SrMgPt₂Sn (I4̄m2, #119) was studied in DFT (PBEsol) (remark: without LO-TO splitting), where its highest zone-center phonon equals 264 cm-1.
Y₂SSe₂ (Immm, #71) was studied in PET-OMat-S (machine-learned potential) (remark: without LO-TO splitting), where its highest zone-center phonon equals 255 cm-1.
Within MACE-MPA-0 (machine-learned potential), WCoPt₂ (I4/mmm, #139) (remark: without LO-TO splitting) is found to have a highest zone-center phonon of 202 cm-1.
Within DFT (PBEsol), ordered Ta₀.₂Nb₀.₈ (I4/m, #87) (remark: without LO-TO splitting) is found to have a highest zone-center phonon of 188 cm-1.
Within rVV10, FePd₂O₆ (P3̄1m, #162) (remark: doubtful; without LO-TO splitting) is found to have a highest zone-center phonon of 531 cm-1.
Within DFT (PBEsol), LaPd₂GaGe (P4/nmm, #129) (remark: without LO-TO splitting) is found to have a highest zone-center phonon of 229 cm-1.
Zr₂AuAl₂ (P4/mbm, #127) was studied in DFT (PBEsol) (remark: without LO-TO splitting), where its highest zone-center phonon equals 405 cm-1.
Within DFT (PBEsol), SrMgPtGa2 (Imm2) (remark: without LO-TO splitting) is found to have a highest zone-center phonon of 272 cm-1.
LaNiCu₂ (R3m, #160) was studied in PET-OMat-S (machine-learned potential) (remark: without LO-TO splitting), where its highest zone-center phonon equals 234 cm-1.
Co5Pd (P4/mmm) was studied in MEAM (force field) (remark: without LO-TO splitting), where its highest zone-center phonon equals 296 cm-1.
V₂GeO₆ (C2/m, #12) was studied in MACE-MPA-0 (machine-learned potential) (remark: without LO-TO splitting), where its highest zone-center phonon equals 695 cm-1.
Within DFT (PBEsol), Rb₂LiIrH₆ (P3̄m1, #164) (remark: without LO-TO splitting) is found to have a highest zone-center phonon of 1983 cm-1.